{"formula": "Ti3Pd", "sg": "Pm-3n", "case": "(310) surface", "xc": "r²SCAN", "specific surface energy [J/m^2]": 2.14}
{"formula": "HgCu2SiTe2S2", "sg": "C2", "xc": "HSE", "calculated electronic band gap [eV]": 1.01}
{"formula": "NbPr2NaO6", "sg": "P21/c", "xc": "HSE", "remark": "4f levels left out", "calculated smallest valence-to-conduction band separation at the same k-point [eV]": 5.28, "calculated E_gap with SO coupling [eV]": 5.10}
{"formula": "copper zinc silicon selenide", "sg": "Pmn21", "xc": "r²SCAN+rVV10", "formation energy from the elements [eV atom⁻¹]": -0.47}
{"formula": "double perovskite Ba2YSbO6", "sg": "Fm-3m", "case": "interstitial H", "xc": "the study of a defect (r²SCAN, against HSE06's band edges)", "defect formation energy at mid-gap under the most favorable growth conditions [eV]": 1.52}
{"formula": "Al5Ag5La2", "sg": "Pmmm", "xc": "r²SCAN", "crystal density [g/cm3]": 6.59, "formation energy with respect to competing phases [meV per atom]": -8, "cohesive energy [eV atom⁻¹]": 3.74, "Fermi-level density of states [per eV per atom]": 0.32}
{"formula": "FeMn4Ge3 (0001) surface", "sg": "P-31m", "xc": "r²SCAN", "H adsorption energy (r2SCAN) [eV]": -0.53, "S adsorption energy (r2SCAN) [eV]": -1.40, "r²SCAN adsorption energy difference ΔE_H* − ΔE_S* [eV]": 0.87}
{"formula": "PdYbH3", "sg": "Pm-3m", "xc": "r²SCAN", "atomic volume [Å³/atom]": 10.0}